DFT results

crystal & case & method & remark & result \\
\hline
PFO(ads) → PO(ads) + F(ads) on the Rh(111) surface & - & optB88-vdW//rev-vdW-DF2 & not checked against measurements & energy of reaction with all species adsorbed separately 0.37 eV \\
BH3 adsorbed on α-quartz SiO2(0001) with 9.7 geminal silanols per nm² & coverage 0.70 per nm², intact & r2SCAN+rVV10 & - & closest bonding distance of adsorbate B to surface O 1.63 angstrom; largest Δd(B-H) on adsorption 0.029 angstrom \\